S substituting for Al at the metastable form of the coincidence interface of IrAl(110) with O-terminated α-quartz SiO2(0001), most stable site, one solute atom per 1.27 nm², matched at 10:6 surface cells, rotated by 0°, SiO2 strained by 1.4% and -0.6%
functional: r2SCAN
remark: an idealized interface, with no sites tried inside the SiO2; the partner has distorted; the clean interface may be only metastable; the host has moments that may be an artifact
shortest S-Ir distance from the solute: 2.22 Å
shortest S-O distance from the solute: 2.92 Å
Bader charge of the S solute: -0.21 e
Voronoi volume of the S solute: 17.8 Å³

S segregant at the Al-terminated Ir(111)/α-Al2O3(0001) coincidence interface, ground-state solute site, one solute per 0.77 nm² of interface, lattice-matched at 3:1 surface cells with a 30° twist, Al2O3 strained by -1.1% and -1.1%
functional: r2SCAN
remark: an idealized interface, with no sites tried inside the Al2O3
shortest S-Ir distance from the solute: 2.30 Å
shortest S-O distance from the solute: 2.80 Å
shortest S-Al distance from the solute: 2.97 Å
Bader charge of the S solute: -0.27 e
Voronoi volume of the S solute: 14.7 Å³